[HSE06 + SOC] InGaP (In fraction 0.3125)/Ge grown on In0.3125Ga0.6875P(110): valence-band edge of In0.3125Ga0.6875P above that of Ge = -1.104 eV, calculated E_g(In0.3125Ga0.6875P) = 2.149 eV, calculated E_g(Ge) = 0.617 eV